crystal & space group & method & remark & magnetic moment per atom [μB per atom] \\
\hline
Ni$_{3}$MnFeGaO$_{8}$ & R3m & r2SCAN+U & - & 0.29 \\
BaSrLaSc$_{2}$AlO$_{8}$ & Pc & r²SCAN & - & 0.00 \\
Pd3Sc2S6 & Im-3m & rev-vdW-DF2 & - & 0.00 \\
TiV$_{2}$O$_{4}$ & Imma & r2SCAN+U & - & 0.00 \\
PdTiS2 & P4/mmm & r2SCAN+rVV10 & the magnetic order is undecided & 0.13 \\
Ag2CuSbO4 & Cm & r2SCAN+rVV10 & the magnetic order is undecided & 0.13 \\
HfAl$_{3}$Si & Pmmm & r²SCAN & - & 0.00 \\
RuSiO4 & P1 & r²SCAN & - & 0.00 \\